AgIn3P2Se2 in P-4m2
functional: r2SCAN+rVV10
density: 5.26 g/cm³
energy above competing phases: 12 meV/atom
cohesive energy: 3.37 eV/atom